Q: What does rev-vdW-DF2 give for IrAgCu2Al4 (space group P3m1) (-0.8% uniaxial strain along [0001])?
A: The average DOS within approximately ±0.2 eV of the Fermi level is 0.235 states/eV per atom.

Task: estimate the WC result for HfTiF6 (space group Fm-3m).
Answer: average DOS within approximately ±0.2 eV of the Fermi level 0.733 states/eV per atom, spin polarization around the Fermi energy 100 % and largest atomic spin magnetic moment 1.273 μ_B

Q: What does WC give for Ba2IrRhSb2F2 (space group P-4m2)?
A: The average DOS within approximately ±0.2 eV of the Fermi level is 0.554 states/eV per atom.

Q: What does r²SCAN+SOC give for MoRuCu (space group I4mm)?
A: The average DOS within approximately ±0.2 eV of the Fermi level is 0.892 states/eV per atom.

Q: What does GGA-PBEsol give for Ir2SnPb7 (space group Cm) (+1.5% biaxial strain in the (001) plane)?
A: The average DOS within approximately ±0.2 eV of the Fermi level is 0.466 states/eV per atom, the total energy per atom referenced to zero strain is 4.953 meV atom⁻¹ and the average in-plane stress (tensile positive) is 1.999 GPa.

Task: estimate the PBEsol+D3(BJ) result for CaAuAs (space group P-6m2) (-1.2% uniaxial strain along [1-100]).
Answer: average DOS within approximately ±0.2 eV of the Fermi level 0.309 states/eV per atom, mean magnitude of the group velocity on the Fermi surface 4.771 10⁵ m/s, total energy per atom referenced to zero strain 1.106 meV atom⁻¹ and σ (uniaxial, tension positive) -1.405 GPa

Task: estimate the vdW-DF2 result for Co2Al2Cu (space group R3m).
Answer: average DOS within approximately ±0.2 eV of the Fermi level 0.819 states/eV per atom, spin polarization around the Fermi energy -21.40 % and largest atomic spin magnetic moment 0.911 μ_B

Q: What does r²SCAN give for HfMo5 (space group Cmmm)?
A: The average DOS within approximately ±0.2 eV of the Fermi level is 0.451 states/eV per atom, the Hill shear modulus is 104.7 GPa, the polycrystalline Young's modulus (Hill) is 273.3 GPa, the ν_H is 0.306, the isotropic aggregate V_P is 5.791 km s⁻¹ and the aggregate shear-wave velocity V_S is 3.063 km s⁻¹.

Task: estimate the mBEEF result for Ni3Au (space group P63/mmc) (remark: doubtful: the run may have ended in a false, metastable or unconverged electronic or spin state).
Answer: average DOS within approximately ±0.2 eV of the Fermi level 0.728 states/eV per atom, spin polarization around the Fermi energy -57.85 % and largest atomic spin magnetic moment 0.755 μ_B

Task: estimate the r²SCAN-L result for Hf3Pd2Al3 (space group P-62m).
Answer: average DOS within approximately ±0.2 eV of the Fermi level 0.561 states/eV per atom

Task: estimate the WC result for Ta2VWN4 (space group P3m1).
Answer: average DOS within approximately ±0.2 eV of the Fermi level 0.255 states/eV per atom

Task: estimate the DFT-LDA result for Li4Au3Sb (space group I4/mmm).
Answer: average DOS within approximately ±0.2 eV of the Fermi level 0.171 states/eV per atom